WC run on BaCuCrAs2(100) [I-4m2], d_slab = 4.1 Å finished: D(E) averaged from about 0.2 eV below to about 0.2 eV above EF = 0.304 states/eV per atom, spin polarization near the Fermi level = 100 %, max. atomic spin moment ms = 3.438 Bohr magnetons